First-principles data

formula & system & method & remark & passivation reaction energy (negative if exothermic) exchanging atoms with grey As and Si (Fermi level at mid-gap of Si0.75Ge0.25) [eV] \\
\hline
Si dangling bond (backed by three O) with As in place of the Si near the interface of SiO2 on Si0.75Ge0.25(001) strained to Si & 3.6 Å into the amorphous SiO2 from interface 2 & HSE06 & one site in one model; not checked against measurements & 1.78 \\